We ran TASK on the oxygen vacancy with an added hydrogen atom near the interface of orthorhombic Hf0.5Zr0.5O2(100) deposited on amorphous SiO2 (d = 5.9 Å from interface 1, in the o-Hf0.5Zr0.5O2 region) (remark: one site in one model; a metastable level in HSE06; the passivant doesn't stay bonded at the defect; a nearby site is lower; a lower state of another sort isn't counted; its depth differs with its charge; the same calculation in HSE06 missed its lab check) and found that its (+3/+2) charge transition level above the VBM of orthorhombic Hf0.5Zr0.5O2 is 3.13 eV.
We ran HISS on interstitial O near the interface of orthorhombic Hf0.5Zr0.5O2(100) on amorphous Al2O3 (2.4 Å into the amorphous Al2O3 from interface 1, bonded to 4 Al at charge 0, bonded to 3 Al at charge -2) (remark: one site in one model; not converged with the cell's size; the same calculation in HSE06 missed its lab check) and found that its (0/-2) charge transition level above the VBM of orthorhombic Hf0.5Zr0.5O2 is 3.01 eV.